Si diffusion along the Σ19 (116)[1-10] symmetric tilt grain boundary in bcc W by r2SCAN (remark: this method missed its lab check) => migration barrier of the pair of substitutional Si and a vacancy on W sites (along [1-10]) 1.58 eV, migration barrier of the pair of substitutional Si and a vacancy on W sites (along [33-1]) 3.73 eV, migration barrier of the Si interstitial or interstitialcy (along [1-10]) 1.18 eV